Simulation summary

Within HISS, the O-site F dopant in low-density a-InGaZnO₄ (4.75 g/cc) (O site originally coordinated by Ga (1.83 Å), Zn (2.00 Å) and In (2.06 Å)) (remark: a learned potential made the glass; not checked against measurements; one site in one model; includes a lasting rearrangement of the glass) is found to have a (1+/1-) charge transition level below the CBM of 0.18 eV.